{"compound": "La3Zn2Ge", "space_group": "P-3m1", "method": "r2SCAN", "formation energy [eV per atom]": -0.5}